First-principles data

Crystal	Space group	System	Theory	Hole eff. mass (directional harmonic avg.) [mₑ]	Maximum atom-resolved spin moment [μB]	E$_{strain}$ [meV/atom]	Uniaxial tensile stress (negative in compression) [GPa]	observed
calcite-type FeBO$_3$	R-3c	+1% axial strain in the [0001] direction	DFT-r2SCAN	1.037	4.110	0.467	2.002	unstrained FeBO3 (R-3c): ordered moment = 4.7 μB (for Fe, 77 K)